Simulation summary

formula, space group, case, functional, remark, result
Ba2MnWO6, I4/mmm, -, HSE06, not the ground state, cell volume per atom 14 Å3/atom
Li3 Na1 O4, P1, P1-type ordering, SevenNet-0+D3(BJ) (machine-learned potential), -, B_0 60 GPa
Cs3 Se4 Ta1, I-42m, -, r2SCAN, -, electron effective mass m* 0.94 m_0
Ag1 Au5 P1, P4/mmm, -, PBEsol, -, calculated density 15.43 g cm⁻³; mean NN distance 2.653 Å; unit cell dimension a 4.180 Å; lattice constant c 6.924 Å; average distance from the Ag site to its 12 nearest neighbors 2.904 Å
Br6 Cs1 Mo1, R-3m, -, HSE06, -, calculated band gap 1.3 eV
Fe1 O6 Sc3, Cmc2_1, -, r2SCAN, not the ground state, ΔE_f -3.3 eV per atom
Ba1 Cs2 Te2, Ibam, -, N12-SX, -, calculated minimum direct band gap 2.799 eV
Cr1 Sb1 Zr1, Pnma, under uniaxial strain of +0.8% in the [010] direction, TM, -, largest atomic spin magnetic moment 3.019 μB
K4 Ni1 Pd1 Se4, C2/m, -, PBEsol, doubtful, hole eff. mass (directional harmonic avg.) 2.595 m_0
Co4 Ir1 Ta1, F-43m, -, MACE-MPA-0 (machine-learned potential), -, B_0 242 GPa
C16H22O8, P-1, -, HSE06+D3(BJ), doubtful: the cell isn't fully relaxed; without LO-TO splitting, highest Γ-point phonon frequency 3195 1/cm
Co4 Ge4 Nb1 Ti2, Immm, "+1.5% (010) biaxial strain, out-of-plane dimension fixed", r2SCAN, -, "near-Fermi-level density of states (DOS, window half-width ≈ 0.4 eV) 0.710 states/eV per atom; strain energy per atom 8.032 meV atom⁻¹; avg. in-plane stress (+ = tension) 6.269 GPa"
Be1 Mn1 S2, I-42d, -, HSE06, -, photon energy at which the absorption coefficient reaches 10 μm⁻¹ 4.321 eV; reflectance at 589 nm 16.02 %; RI at 589 nm 2.334; optical constant k at λ = 589 nm 0.000; RI at 193 nm 2.813; optical constant k at λ = 193 nm 0.698
Ag2 Se3 Zr1, Cmc2_1, -, HSE06, -, calculated band gap 1.3 eV
Fe2 Ga5 Ti1, I4/mmm, -, r2SCAN, -, net magnetization 0.6 μB/atom
C1 Se2, P-3m1, -, LDA, doubtful: it includes the strain energy of another functional's geometry, ΔE (vs. P42/mnm phase) 427.6 meV atom⁻¹